Simulation summary

crystal & case & theory & remark & isotropic hyperfine interaction with the ²⁹Si nucleus [MHz] & axial component b of the ²⁹Si hyperfine tensor (A∥ = a + 2b) [MHz] \\
\hline
4H-SiC & Fe substituting for Si, 4H polytype, charge -1, spin 5/2, on the hexagonal site of Si, about C3v symmetry, nucleus: Si with 4 C at 1.85 to 1.89 Å, 3.09 Å from the atom with the most spin, mean of 3 alike & PBEsol on HSE06 geometries & the isotropic part lacks core polarization & -5.85 & -0.65 \\